Zr atom inserted into amorphous NbN, initially placed in the largest voids and relaxed, averaged over sites by r²SCAN (remark: this method missed its lab check; a learned potential made the glass; an estimate, as the glass settled further at some sites; other atoms move most in some hops; single hops understate the barrier to diffusion) -> transition-state solution energy for the easiest hop, relative to bulk zirconium 1.01 eV
gaseous TiCl3(Me-amd), name: trichloro(N,N'-dimethylacetamidinato)titanium by binary-encounter-Bethe (BEB) theory on Hartree-Fock orbitals with an ωB97M-V threshold (remark: not checked against measurements) -> 70 eV total electron ionisation (EI) cross-section 25.1 Å², 100 eV total electron ionisation (EI) cross-section 24.6 Å², 200 eV total electron ionisation (EI) cross-section 19.7 Å², 500 eV total electron ionisation (EI) cross-section 11.6 Å², 1000 eV total electron ionisation (EI) cross-section 7.03 Å²
bare Cu(111), N atom (bonded to H, C and Si) of intact adsorbed SiH2(NHtBu)2, coverage 0.67 per nm² by r²SCAN ΔSCF on r²SCAN+rVV10 geometries (remark: not checked against measurements) -> core-level N 1s binding-energy shift (relative to N bonded to H, C and Si in gaseous SiH2(NHtBu)2, after adding the adsorbate-free surface's work function) -0.43 eV, initial-state part of the N 1s shift (relative to N bonded to H, C and Si in gaseous SiH2(NHtBu)2, after adding the adsorbate-free surface's work function) 1.65 eV, final-state (screening) part of the N 1s shift (relative to N bonded to H, C and Si in gaseous SiH2(NHtBu)2, after adding the adsorbate-free surface's work function) -2.08 eV
initial complex formed between BCl3 and CH3SH in the gas phase before protolytic cleavage to BCl2SCH3 and HCl, multiplicity = 1 by PW6B95-D3(BJ)//ωB97X-D3(BJ) (remark: not checked against measurements) -> H(298 K) − ΣH(free reactants, 298 K) -31.0 kJ/mol
Pt (Fm-3m), freestanding 1.13-nm-thick (111)-oriented thin film, 5 layers of atoms, upper face decorated with ordered fluorine adatoms (7.5 nm⁻²), J ∥ [10-1], T = 300 K by GGA-PBEsol (remark: not checked against measurements) -> width-normalised Sharvin conductance GSh/W 22.4 G₀/nm, ballistic conductance normalised to cross-sectional area 1.53 ×10¹⁵ S/m², ballistic conductance per area normalized to the bulk value 0.718, CRTA conductivity divided by the bulk value at identical τ 0.452, ballistic conductance ratio G/G_clean (same crystallographic direction) 0.778
gas-phase ligand exchange Cu(iPr-amd) + BCl3 → CuCl + BCl2N(C(CH3)(NCH(CH3)2))(CH(CH3)2), iPr-amd: N,N'-diisopropylacetamidinate by ωB97X-D3(BJ) -> interatomic distance R(Cu-Cl) of the newly created bond in the first product 2.08 Å, BO_Mayer(Cu–Cl) of the new bond in product 1 0.94, q_Cu (Hirshfeld, product 1) 0.42 e, length of the newly formed B–N bond in the second product 1.57 Å, Mayer bond order of the new B-N bond in the second product 1.65, Hirshfeld charge on B in the second product 0.12 e
clean TiO2(110) (rutile), etch step *OH + *OH → *O + H2O(g) (H2O forming from OH and a neighbouring OH; once the site has reacted with 2 HCl), surface area of 1.15 nm² per cell by RPBE//r²SCAN+rVV10 (remark: not checked against measurements; a better way to the gas may need less; sensitive to the slab's thickness) -> energy to desorb the gaseous product 0.75 eV
bare WC(0001), ending in W, ordered monolayer of the carboxylic acid C11H5F17O2 (R-COOH → RCOO* + ½ H2, R = 1H,1H,2H,2H-perfluorodecyl), coverage 2.28 molecules nm⁻², 1 per surface cell by optB88-vdW on rev-vdW-DF2 geometries (remark: not checked against measurements; a carboxylate has bent over, and binds through its carbon too) -> reaction energy per molecule relative to the uncoated surface and gas-phase molecules (negative = favorable) -2.83 eV
amorphous In-Ga-O with In:Ga = 2:1, In atom (bonded to 5 O; 3.70 Å from the defect) at an O vacancy (charge +2; the missing O was bonded to 2 In and 2 Ga; nearest metals Ga at 2.3 Å, Ga at 2.3 Å, In at 2.4 Å, In at 2.4 Å and In at 3.6 Å) by r²SCAN (remark: not checked against measurements; a learned potential made the glass; without the cell's charged background, about 0.2 eV higher per unit of positive charge; with the core hole its sign may differ) -> initial-state ΔBE(In 1s) vs. the In mean in the defect-free film -0.03 eV, defect-induced initial-state shift in the In 1s binding energy of the same atom 0.05 eV
HfZrO4 (Pc), vacancy of O next to interstitial H, on the O site with 2 Hf + 1 Zr neighbours at a mean 2.11 Å, net spin 1 μB at charge +2 and 0 μB at charge +1, in a metastable form at charge +1 by HISS (remark: one charge is never the lowest (negative U); the pair isn't bound at some charges) -> ΔQ (+2/+1) 2.96 amu^½ Å, largest atom displacement on changing charge state, +2/+1 0.13 Å
a single Co adatom on two layers of pseudomorphic Ta on Mo(110) by RPBE (remark: not checked against measurements; functionals disagree on its spin; the added element's arrangement is assumed) -> hopping diffusion barrier E_hop along the lowest-barrier direction 0.479 eV
molybdenum phosphide MoP (P-6m2), platinum diffusion via vacancies, replacing molybdenum, with a molybdenum-site vacancy as its partner by r²SCAN (remark: a structure wasn't relaxed in its final electronic state) -> net atomic charge of Pt from Bader analysis, lowest-energy state -0.28 e, local magnetic moment on Pt in the most stable configuration 0 μB, ΔV_rel (ground state) -0.3 Å^3, shortest Pt–P interatomic distance in the most stable configuration 2.48 Å, shortest Pt–Mo interatomic distance in the most stable configuration 3.15 Å
rutile TiO2 with 1 Y for Ti and 1 V for Ti in 16 formula units, lowest arrangement found, stress-free, space group Cm, the ideal rutile cell's axes a ≤ b by GGA-PBEsol (remark: the same calculation in PBEsol on the r2SCAN+rVV10 structure missed its lab check; the rutile cell can't hold a distortion that may lower it; its symmetry isn't settled) -> ion-clamped dielectric constant in the a direction 6.89, ε∞ (E ∥ b) 6.89, c-axis electronic dielectric constant 8.21
amorphous InGaZnO4 with 6.9 OH per nm², band of the Ga-O stretch of OH bonded to Ga (the lower in wavenumber of 2 such; one mode per cell) at the reacting site before the step O-H* + O-AlMe2* → (O)2AlMe* + CH4 (earlier: AlMe3 monomer binds at O-H and loses Me as CH4), 1.2 nm² cell by r²SCAN+rVV10 (remark: one small patch, and a learned potential made the glass) -> average bond length for the stretching mode 1.825 Å
aqueous reaction Zr(OH)3-OSi(OH)3 + F⁻ (Zr–O cleavage, Zr silicate cluster model), 1 M etchant, 3 more waters treated explicitly, bond from the metal to the incoming group forms first by r²SCAN-D4/SMD//B3LYP-D4 (remark: this method missed its lab check; includes the metal's uptake of water; the metal may hold too few waters; forms with a further bridge, which can be much lower, were left out) -> Gibbs free energy of the product complex relative to the separated reactants at 25 °C -47.5 kJ/mol
α-cristobalite SiO2(101) with 4.9 single silanols per nm², reaction Si-O-H* + LaCp3 → Si-O-La(C5H5)2* + CpH (next cycle's ligand exchange; following O-H* + SiCl4 → O-SiCl3* + HCl and then O-SiCl3* + H2O → O-SiCl2(OH)* + HCl and then O-SiCl2(OH)* + H2O → O-SiCl(OH)2* + HCl and then O-SiCl(OH)2* + H2O → O-Si(OH)3* + HCl; the grafted Si is bonded to one O of the surface), 1.63 nm² cell by r²SCAN+rVV10 -> ΔE_ZPE for the forward barrier from the adsorbed state -0.14 eV, zero-point energy of the transition state relative to that of the isolated reactants -0.12 eV, zero-point correction to the adsorption energy of the unreacted molecule 0.02 eV, change in zero-point energy from isolated reactants to isolated products -0.03 eV
clean C54-TiSi2(001), C atom (bonded to 2 H, and to 2 Si and Ti of the surface) of intact adsorbed CH2, coverage = 0.64/nm2 by PBEsol ΔSCF on r²SCAN+rVV10 geometries (remark: its lab check passed, but had no case like this; the thin slab distorts; the surface is metastable, as it has a lower form) -> C 1s BE (vs. EF, one-point calibration to experiment) 284.47 eV
2H-MoTe2 (space group P63/mmc) with Ti replacing 4.17% of the Mo atoms (5.4×10²⁰ cm⁻³), bulk van der Waals crystal, ordered neutral dopants, lattice fixed at undoped-host r2SCAN+rVV10 values, mm2 (C2v) site, without spin-orbit coupling by TASK on r²SCAN+rVV10 geometries (remark: not checked against measurements; another form is close in energy, and other methods may prefer it; other states lie between the host-like edges) -> theoretical eigenvalue gap between occupied and empty bands of the doped system on the k-mesh used 0.263 eV
the reaction SiH3OCH3* → SiH2OCH3* + H* on Si-terminated ZrSi2(021) (axes c < a < b) by harmonic transition-state theory on rev-vdW-DF2 (remark: this method missed its lab check on barriers) -> log10 kf(200 °C) in s⁻¹ 11.1, log10 kf(300 °C) in s⁻¹ 11.6, log10 kf(400 °C) in s⁻¹ 11.9, 300 °C reverse rate constant per site at unit coverages, log10(k/s⁻¹) 1.2, log10 of the reactive sticking coefficient at 300 °C -0.1
adsorbed CH3CHCH2 on Si/Ti-terminated Ti5Si3(0001) by rev-vdW-DF2 (remark: this method missed its lab check; the program warned about an electronic state) -> ΔE_ads (negative for stable adsorption) -1.87 eV, formation energy ΔEf with respect to gaseous CH4 and H2 0.97 eV
HfO2 (monoclinic, (001) orientation) on SiO2 (amorphous), Si atom (bonded to 5 O at 1.65 to 1.83 Å; 2.3 Å from the defect's centre; 1.1 Å into the amorphous SiO2 from the interface) at interstitial H (charge +1; 1.5 Å into the amorphous SiO2 from the interface) in a stack by HSE (remark: one small model of the interface) -> IAO-derived net atomic charge q(Si) in the ground state 1.73 e
amorphous In-Ga oxide (In:Ga = 1:5), Ga atom (neighbours O at 1.82, 1.84, 1.89 and 1.91 Å; nearest metal Ga at 2.95 Å), defect-free, quenched sample 5 by LAK ΔSCF on r²SCAN geometries (remark: not checked against measurements; a learned potential made the glass) -> Ga 2p XPS binding energy shift vs. the mean over Ga atoms in the defect-free film 0.08 eV
amorphous HfO2 surface at a coverage of 6.7 F atoms per nm², surface O atom (bonded to 3 Hf, and to B of the adsorbate; 2.7 Å below the adsorbate-free surface's top heavy atom) beside intact adsorbed BF3, coverage = 0.84/nm2 by PBEsol ΔSCF on r²SCAN+rVV10 geometries (remark: its lab check passed, but had no case like this; one small patch, and a learned potential made the glass; the surface is metastable, as it has a lower form) -> O 1s binding energy (referenced to the vacuum level of the adsorbate-free surface, calibrated to one measured line) 537.30 eV, O 1s CLS relative to the substrate component 1.52 eV
bare m-ZrO2(-111) surface, C atom (in C2H5; bonded to 2 H and C, and to Zr of the surface; C-C 1.52 Å, C-surface Zr 2.27 Å) of the adsorbed product of the step ZnEt* → Zn* + Et* (earlier: ZnEt2 dissociates at its bond to Et), coverage = 0.75/nm2 by r²SCAN+rVV10 (remark: the product may have lower forms) -> shortest C–H bond length 1.09 Å, longest C–H bond 1.10 Å, perpendicular height above the outermost heavy atom of the adsorbate-free substrate 1.4 Å